Calculated properties

Within r2SCAN, Ac2CuGaO6 (P4/mmm) is found to have an energy above hull of 8 meV/atom, a cohesive energy of 5.69 eV/atom, a density of 9.34 g/cm³ and a formation energy with spin-orbit coupling of -2.606 eV/atom.